{"compound": "MnNi5", "space_group": "Imm2", "method": "hybrid DFT (HSE06)", "remark": "not the ground state", "net magnetic moment μ [μB per atom]": 0.6}